Task: estimate the one-shot HSE06 on r²SCAN+rVV10 orbitals and geometries result for an unsupported (112) nanosheet comprising 8 cationic layers of t-Hf₀.₅Zr₀.₅O₂ (P42/nmc) (indexed on a 3.6 × 3.6 × 5.2 Å cell, Hf and Zr in alternate planes, with 2 × (O replaced by 2 F) on each face per 37 Å² cell) (remark: not checked against measurements; the k-mesh can miss a band edge).
Answer: χ (bulk CBM, two-surface average) 4.13 eV

Q: What does one-shot HSE06 on r²SCAN+rVV10 orbitals and geometries give for a free-standing (101) film of 8 cation layers cut from polar orthorhombic (Pca21) HfO2 (polar axis c, with 1 × (O replaced by NH) on each face per 36 Å² cell) (remark: not checked against measurements; it may have no barrier to the lower form; sensitive to the arrangement of H; only metastable; the k-mesh can miss a band edge)?
A: The E_ea relative to the bulk conduction-band edge (positively polarised face) is -0.06 eV and the electron affinity of the P− face measured from the bulk E_C is 1.80 eV.